Task: estimate the vdW-DF-cx result for Ti4NbN5 (space group I4/m) (+3% biaxial strain in the (001) plane).
Answer: density of states within about 0.2 eV of the Fermi level 0.409 states/eV per atom

Task: estimate the GGA-PBE result for a sheet of MoReS2Te2.
Answer: density of states within about 0.2 eV of the Fermi level 0.481 states/eV per atom

Q: What does GGA-PBE give for SiPb (space group I-4m2, no. 119)?
A: The density of states within about 0.2 eV of the Fermi level is 0.463 states/eV per atom and the mean Fermi velocity is 11.90 10⁵ m/s.

Q: What does GGA-PBEsol give for SnAl2PbO6 (space group R32, no. 155) (at p = 7.5 GPa) (remark: doubtful)?
A: The density of states within about 0.2 eV of the Fermi level is 0.114 states/eV per atom.

Q: What does GGA-PBE give for cubic ReO3 (space group Pm-3m) (remark: doubtful)?
A: The density of states within about 0.2 eV of the Fermi level is 0.225 states/eV per atom.

Task: estimate the BLYP result for TiPtSi2 (space group P4/mmm).
Answer: density of states within about 0.2 eV of the Fermi level 0.627 states/eV per atom and mean Fermi velocity 4.258 10⁵ m/s

Q: What does GGA-PBEsol give for SnCu (space group P6_3/mmc, no. 194) (with the lattice vectors of AuSn)?
A: The density of states within about 0.2 eV of the Fermi level is 0.405 states/eV per atom and the mean Fermi velocity is 10.24 10⁵ m/s.

Task: estimate the GGA-PBEsol result for TiPbCu2O4 (space group I-4m2, no. 119) (remark: doubtful).
Answer: density of states within about 0.2 eV of the Fermi level 0.307 states/eV per atom

Q: What does r²SCAN give for Pb2W (space group P6_222, no. 180)?
A: The density of states within about 0.2 eV of the Fermi level is 0.561 states/eV per atom.

Task: estimate the GGA-PBE result for WVO5 (space group I4mm, no. 107).
Answer: density of states within about 0.2 eV of the Fermi level 0.335 states/eV per atom

Q: What does RPBE+SOC give for L12 InPt3?
A: The density of states within about 0.2 eV of the Fermi level is 0.718 states/eV per atom and the mean Fermi velocity is 3.399 10⁵ m/s.

Q: What does r²SCAN give for CuSbF4 (space group Cmmm) (at 8 GPa) (remark: doubtful)?
A: The density of states within about 0.2 eV of the Fermi level is 0.481 states/eV per atom.

Q: What does DFT-LDA give for Ti2Nb3C2N3 (space group R3m) (at 6 GPa)?
A: The density of states within about 0.2 eV of the Fermi level is 0.376 states/eV per atom.

Q: What does GGA-PBE give for an ultrathin sheet of NbSe2 (+2% in-plane biaxial strain)?
A: The density of states within about 0.2 eV of the Fermi level is 0.957 states/eV per atom, the energy relative to the unstrained cell is 9.965 meV/atom and the mean in-plane stress, positive in tension is 2.213 N/m.

Q: What does GGA-PBEsol give for TaNbC2 (space group P4/mmm) (+0.75% biaxial strain in the (110) plane)?
A: The density of states within about 0.2 eV of the Fermi level is 0.336 states/eV per atom, the mean Fermi velocity is 8.567 10⁵ m/s, the energy relative to the unstrained cell is 2.703 meV/atom and the mean in-plane stress, positive in tension is 6.010 GPa.

Task: estimate the GGA-PBE result for TiYSO6 (space group P312, no. 149) (with the lattice vectors of LaTiSO6).
Answer: density of states within about 0.2 eV of the Fermi level 0.467 states/eV per atom, spin polarisation near the Fermi level 5.07 % and largest spin moment on one atom 0.120 μB

Q: What does r²SCAN give for L12 Pt3Ti (remark: doubtful: the average over energy may be far from the value at the Fermi level itself, and can even change the other way)?
A: The density of states within about 0.2 eV of the Fermi level is 0.350 states/eV per atom.

Task: estimate the WC result for HfMoN (space group P3m1).
Answer: density of states within about 0.2 eV of the Fermi level 0.307 states/eV per atom and mean Fermi velocity 5.776 10⁵ m/s

Task: estimate the WC result for SnGe (space group P-3m1, no. 164).
Answer: density of states within about 0.2 eV of the Fermi level 0.216 states/eV per atom, mean Fermi velocity 4.155 10⁵ m/s, shear modulus (Hill average) 21.98 GPa, Young's modulus (Hill average) 57.38 GPa, elastic constant C11 74.55 GPa and elastic constant C12 36.78 GPa

Q: What does TPSS give for Hg3SeTe2 (space group C222, no. 21)?
A: The density of states within about 0.2 eV of the Fermi level is 0.034 states/eV per atom.

Q: What does DFT-LDA give for TiNbMo2 (space group Imm2) (+0.8% biaxial strain in the (001) plane)?
A: The density of states within about 0.2 eV of the Fermi level is 0.885 states/eV per atom.

Q: What does DFT-LDA give for Ti2CN (space group R-3m, no. 166) (with the lattice vectors of Zr2CN)?
A: The density of states within about 0.2 eV of the Fermi level is 0.474 states/eV per atom and the mean Fermi velocity is 4.432 10⁵ m/s.

Task: estimate the GGA-PBE result for SnGe5Si2 (space group R3m) (remark: doubtful).
Answer: density of states within about 0.2 eV of the Fermi level 0.027 states/eV per atom

Q: What does DFT-LDA give for MoTiNbN3 (space group Amm2, no. 38) (ε_biax = +0.8% in the (001) plane)?
A: The density of states within about 0.2 eV of the Fermi level is 0.119 states/eV per atom, the energy relative to the unstrained cell is 2.997 meV/atom and the mean in-plane stress, positive in tension is 6.387 GPa.